Simulation summary

Within PET-MAD-S 1.6+D3(BJ) (machine-learned potential), orthorhombic HfZrGe₂O₈ (space group Pmm2) (at p = 8 GPa) is found to have a volume per atom of 10.1 Å3/atom. hexagonal SiSn (space group P6₃mc) was studied in DFT-LDA, where its volume per atom equals 25.9 Å3/atom. monoclinic Ge₂Bi₂Te₅ (space group Cm) (+2% (100) biaxial strain) was studied in GGA-PBE, where its volume per atom equals 34.8 Å3/atom. Within SevenNet-0 (machine-learned potential), orthorhombic Al₂GaBNAs₃ (space group Amm2) is found to have a volume per atom of 17.6 Å3/atom.